Computed values

According to TPSS, a silicon-for-boron substitution in ytterbium borate in R-3c (1-in-8 replacement) (remark: 4f moments left out) has a net spin moment of the cell of 1 μB and a largest spin moment on one atom of 0.262 μB.
According to r2SCAN meta-GGA, Te substituting for I in Sr2H2BrI in P4mm (1 in 8) has a net spin moment of the cell of 1 μB.
At the optB86b-vdW+U level, a vanadium-for-magnesium substitution in periclase (magnesium oxide) (1-in-27 replacement) shows a net spin moment of the cell of 3.002 μB and a largest spin moment on one atom of 2.668 μB.
At the BLYP+D3 level, a germanium-for-phosphorus substitution in Ca4PBr5 in C2/m (1-in-4 replacement) shows a net spin moment of the cell of 1 μB and a largest spin moment on one atom of 0.445 μB.
According to MS0, a neutral vacancy on the phosphorus sublattice (next to 4 In) in GaIn3P3As in P3m1 (32-atom simulation cell) (remark: doubtful) has a net spin moment of the cell of 0.443 μB and a largest spin moment on one atom of 0.039 μB.
According to GGA-PBEsol, a neutral Cl vacancy (1-fold site) in LiCl2 in P-1 (24-atom cell) has a net spin moment of the cell of 1 μB and a largest spin moment on one atom of 0.502 μB.
At the r2SCAN+D3(BJ) level, Ge substituting for Te in MgTe in F-43m (1 in 16) shows a net spin moment of the cell of 2 μB and a largest spin moment on one atom of 0.703 μB.
According to HSE06 hybrid DFT, a gold-for-magnesium substitution (site 2 of 5) in MnMg15 in P-6m2 (1-in-30 replacement) (remark: doubtful) has a net spin moment of the cell of 8.239 μB.
According to MS1, a bismuth-for-sulfur substitution in InCuMg2S4 in I-42m (1-in-16 replacement) (remark: doubtful) has a net spin moment of the cell of 0.333 μB and a largest spin moment on one atom of 0.095 μB.
At the DFT-LDA level, a copper-for-zinc substitution in ZnCa2N2 in I4/mmm (1-in-5 replacement) (remark: doubtful) shows a net spin moment of the cell of 0.000 μB and a largest spin moment on one atom of 0.000 μB.
At the HSE06 hybrid DFT level, a neutral vacancy on the vanadium sublattice in GaFeV3Se8 in R3m (26-atom simulation cell) (remark: doubtful: the cells may differ in a second way, such as a distortion that only some of them made, so their differences needn't come from the stated change) shows a net spin moment of the cell of 11 μB and a largest spin moment on one atom of 3.144 μB.
According to GGA-PBEsol, a scandium-for-nickel substitution in 2H-barium nickelate in P63/mmc (1-in-6 replacement) (remark: doubtful: the moment doesn't fit the electron count, so bands are partly filled on this k-mesh) has a net spin moment of the cell of 0.868 μB and a largest spin moment on one atom of 0.092 μB.
At the r2SCAN meta-GGA level, Te substituting for Br in Li2TlSbBr6 in R-3 (1 in 18) shows a net spin moment of the cell of 1 μB and a largest spin moment on one atom of 0.522 μB.
According to r2SCAN meta-GGA, a beryllium-for-copper substitution in delafossite CuLaO2 in R-3m (25% Be-doped) (remark: doubtful: the moment doesn't fit the electron count, so bands are partly filled on this k-mesh) has a net spin moment of the cell of 0.852 μB and a largest spin moment on one atom of 0.025 μB.
According to r2SCAN+D3(BJ)-ATM, a tellurium-for-iodine substitution in Sr2RbO6I in R-3 (1-in-4 replacement) has a net spin moment of the cell of 0.994 μB and a largest spin moment on one atom of 0.154 μB.
At the r2SCAN meta-GGA level, a neutral Po interstitial in zinc-blende BePo in F-43m (32-atom cell) shows a net spin moment of the cell of 2 μB and a largest spin moment on one atom of 0.423 μB.